Calculated properties

## 180° ferroelectric domain wall lying in the (21-30) plane of wurtzite InN, IDB*, kink density 1 per 2.5 cells, wall displacement via kink migration
r2SCAN+rVV10 results
remark: one structure has almost no gap
In mean bond length (domain interior): 2.158 Å
average indium bond length at the domain wall: 2.154 Å
average In bond length in the activated state for wall propagation: 2.150 Å